Calculated properties

ceria (CeO2), uniaxial [001] strain of +0.75% by SOGGA -> E_strain 0.607 meV/atom, uniaxial stress (tension positive) 2.305 GPa
indium gallium aluminum antimonide InGa2Al3Sb6 (P3m1), biaxially strained by -2% in the (11-20) plane by PET-MAD-S 1.6+D3(BJ) (machine-learned potential) -> atomic volume 28.9 Å³/atom